Crystal	Case	Method	Remark	Result
alpha-Al2O3	interstitial tantalum atom, charge +1, spin 1, about S6 symmetry, nucleus: Al with 6 O at 1.79 to 2.23 Å, 2.3 Å from the atom with the most spin, mean of 2 alike	PBEsol on HSE06 geometries	-	²⁷Al quadrupolar coupling constant -14.0 MHz; spin-up minus spin-down electron count in the atom's Voronoi cell 0.027 electrons
aluminum nitride (AlN)	titanium–beryllium defect pair (Ti_Al–Be_Al), charge -1, spin 1/2, about Cs symmetry, nucleus: Al with 4 N at 1.88 to 1.90 Å, 2.94 Å from the atom with the most spin, mean of 2 alike	PBEsol on HSE06 geometries	the sign means little, as η is near 1	²⁷Al quadrupolar coupling constant -2.49 MHz